DFT results

bare Ru(0001), reaction Ru(PhEt)(Et-chd) → Ru(PhEt)* + Et-chd* (Ru(PhEt)(Et-chd) = (1-ethyl-1,4-cyclohexadiene)(ethylbenzene)ruthenium) at a full inhibitor layer of trimethoxy(propyl)silane (bound by Si(nPr)(OMe)3 → SiC6H15O3* + ½ H2; 1.9 per nm²), less one molecule per cell,, 1.57 nm² cell, gas at 10 Pa | transition-state theory on r²SCAN+rVV10 (remark: not checked against measurements; a by-product's leaving isn't counted; an upper limit; with estimated vibrations) | common logarithm of the net per-site reaction rate in s⁻¹ at 150 °C, competition from other reactions ignored 4.2 | common logarithm of the net per-site reaction rate in s⁻¹ at 250 °C, competition from other reactions ignored 4.1 | common logarithm of the net per-site reaction rate in s⁻¹ at 350 °C, competition from other reactions ignored 4.1
amorphous Si3N4 with 4.3 NH2 and 4.3 NH per nm², reaction N-H* + HfCp2Me2 → N-Hf(C5H5)Me2* + CpH (HfCp2Me2 = bis(cyclopentadienyl)dimethylhafnium), 1.16 nm² cell, gas at 10 Pa | transition-state theory on HSE06-D3(BJ)//r²SCAN+rVV10 (remark: r2SCAN+rVV10 missed its lab check on sticking probabilities; an approximate top, which may be no true saddle; its edge-sharing tetrahedra may be unusually reactive; one patch of a glass that a learned potential made; the slab has a lower form; with estimated vibrations) | common logarithm of the net per-site reaction rate in s⁻¹ at 150 °C, competition from other reactions ignored -13.0 | common logarithm of the net per-site reaction rate in s⁻¹ at 250 °C, competition from other reactions ignored -10.9 | common logarithm of the net per-site reaction rate in s⁻¹ at 350 °C, competition from other reactions ignored -9.4 | common logarithm of the net per-site reaction rate in s⁻¹ at 450 °C, competition from other reactions ignored -8.4
amorphous SiO2 with 4.1 OH per 100 Å² of surface, reaction [C2H3O2]* + Ru(chd)(CO)3 → [C2H3O2]Ru(chd)(CO)2* + CO (Ru(chd)(CO)3 = tricarbonyl(1,3-cyclohexadiene)ruthenium) at a full inhibitor layer of acetic acid (bound by AcOH + OH* → C2H3O2* + H2O; 3.4 per nm²), 1.45 nm² periodic slab, gas held at 10 Pa | transition-state theory on optB88-vdW//r²SCAN+rVV10 (remark: not checked against measurements; from a constrained structure, not a true saddle; one patch of a glass that a learned potential made; the slab has a lower form; with estimated vibrations) | common logarithm of the net per-site reaction rate in s⁻¹ at 150 °C, competition from other reactions ignored -10.1 | common logarithm of the net per-site reaction rate in s⁻¹ at 250 °C, competition from other reactions ignored -8.2 | common logarithm of the net per-site reaction rate in s⁻¹ at 350 °C, competition from other reactions ignored -6.9
amorphous HfO2 with 6.7 OH per nm², reaction O-H* + Hf(MeCp)2Me(OMe) → O-Hf(MeCp)2(OMe)* + CH4 (Hf(MeCp)2Me(OMe) = methoxo(methyl)bis(methylcyclopentadienyl)hafnium) at a full inhibitor layer of trimethoxy(propyl)silane (bound by Si(nPr)(OMe)3 + H* → SiC5H13O2* + CH4O; 2.5 per nm²), 1.19 nm² cell, gas at 10 Pa | transition-state theory on r²SCAN+rVV10 (remark: not checked against measurements; from a constrained structure, not a true saddle; one patch of a glass that a learned potential made; the final products' energy is unknown; with estimated vibrations) | common logarithm of the net per-site reaction rate in s⁻¹ at 150 °C, competition from other reactions ignored -51.0 | common logarithm of the net per-site reaction rate in s⁻¹ at 250 °C, competition from other reactions ignored -42.2 | common logarithm of the net per-site reaction rate in s⁻¹ at 350 °C, competition from other reactions ignored -36.2
clean tungsten (110) surface, reaction Hf(NMe2)4 → C8H23HfN4* + H* (by C-H scission; Hf(NMe2)4 = tetrakis(dimethylamido)hafnium) at a full inhibitor layer of bis(dimethylamino)dimethylsilane (bound by SiMe2(NMe2)2 → SiC4H12N* + C2H6N*; 1.3 per nm²), 1.48 nm² periodic slab, gas held at 10 Pa | transition-state theory on r²SCAN+rVV10 (remark: not checked against measurements; an unconfirmed saddle; assumes that the H is carried off; the inhibitors move aside, over an unknown barrier; with estimated vibrations) | common logarithm of the net per-site reaction rate in s⁻¹ at 150 °C, competition from other reactions ignored -14.7 | common logarithm of the net per-site reaction rate in s⁻¹ at 250 °C, competition from other reactions ignored -13.2 | common logarithm of the net per-site reaction rate in s⁻¹ at 350 °C, competition from other reactions ignored -12.1
bare Mo(110), reaction [C2H3O]* + Ru(EtCp)2 → EtCp* + [C2H3O]Ru(EtCp)* (Ru(EtCp)2 = bis(ethylcyclopentadienyl)ruthenium) at a full inhibitor layer of acetic acid (bound by AcOH → C2H3O* + O* + ½ H2; 3.9 per nm²), 1.54 nm² cell, gas at 10 Pa | transition-state theory on optB88-vdW//r²SCAN+rVV10 (remark: not checked against measurements; a product has no bond to the surface, and might desorb; an unconfirmed saddle; its electronic state is in doubt; the product can fall back, so it assumes a further step that takes 1 s; with estimated vibrations) | common logarithm of the net per-site reaction rate in s⁻¹ at 150 °C, competition from other reactions ignored -22.5 | common logarithm of the net per-site reaction rate in s⁻¹ at 250 °C, competition from other reactions ignored -20.9 | common logarithm of the net per-site reaction rate in s⁻¹ at 350 °C, competition from other reactions ignored -19.8
clean copper (111) surface, reaction BuSH → SH* + C4H9* (BuSH = butanethiol), 0.88 nm² periodic slab, gas held at 10 Pa | transition-state theory on r²SCAN+rVV10 (remark: this method missed its lab check on sticking probabilities; the product can fall back, so it assumes a further step that takes 1 s; with estimated vibrations) | common logarithm of the net per-site reaction rate in s⁻¹ at 150 °C, competition from other reactions ignored 1.5 | common logarithm of the net per-site reaction rate in s⁻¹ at 250 °C, competition from other reactions ignored -0.9 | common logarithm of the net per-site reaction rate in s⁻¹ at 350 °C, competition from other reactions ignored -3.0 | common logarithm of the net per-site reaction rate in s⁻¹ at 450 °C, competition from other reactions ignored -4.4
amorphous TiO2 with 4.1 OH per 100 Å² of surface, reaction Ru(tmm)(CO)3 → Ru(tmm)(CO)2* + CO (Ru(tmm)(CO)3 = tricarbonyl(trimethylenemethane)ruthenium) at a full inhibitor layer of acetic acid (bound by AcOH + OH* → C2H3O2* + H2O; 4.1 per nm²), 1.46 nm² periodic slab, gas held at 10 Pa | transition-state theory on ωB97M-V//r²SCAN+rVV10 (remark: not checked against measurements; an unconfirmed saddle; its electronic state is in doubt; one patch of a glass that a learned potential made; with estimated vibrations) | common logarithm of the net per-site reaction rate in s⁻¹ at 150 °C, competition from other reactions ignored -12.2 | common logarithm of the net per-site reaction rate in s⁻¹ at 250 °C, competition from other reactions ignored -10.0 | common logarithm of the net per-site reaction rate in s⁻¹ at 350 °C, competition from other reactions ignored -8.5